Calculated properties

| Formula | Symmetry | Case | experimental value | Method | Remark | VBM depth below vacuum [eV] |
|---|---|---|---|---|---|---|
| ZrO2 | P42/nmc | (100) surface, 21.7 Å film | - | DFT-r2SCAN | - | 6.0 |
| PbSeSnTe | No. 160 | (112̄0) surface, 4.5 Å thick film | - | DFT-PBE | - | 4.7 |
| ferroelectric LiTaO3 | R3c | (11-20) surface, 7.8 Å film | - | PBE0@PBE | - | 8.6 |
| HfO₄Ti | No. 51 | (100) surface, 3.9 Å thick film | - | DFT-PBEsol | - | 7.1 |
| BrGeI | No. 156 | freestanding sheet, 3 ML | - | DFT-r2SCAN | doubtful | 5.3 |
| gamma-BrCu | No. 216 | (110) surface, 4.0 Å thick film | - | DFT-HSE06 | - | 5.7 |
| BiSbSe₃ | No. 62 | (100) surface, 17.4 Å thick film | - | DFT-r2SCAN | - | 5.5 |
| wurtzite AsGa | No. 186 | (101̄0) surface, 6.9 Å thick film | AsGa (F-43m): ionisation energy 5.5 eV (photoemission threshold) | DFT-PBE | - | 4.9 |